crystal	system	functional	remark	enthalpy at 298 K relative to the separated reactants [kJ/mol]
intermediate in the gas-phase reaction Rh(CH2CHCH2)(CO)2 + SiH4 → Rh(SiH3)(CO)2 + CH3CHCH2	singlet, whose only reacting bonds are the old Rh-C and the new Rh-Si	PW6B95-D3(BJ)//ωB97X-D3(BJ)	not checked against measurements	-4.0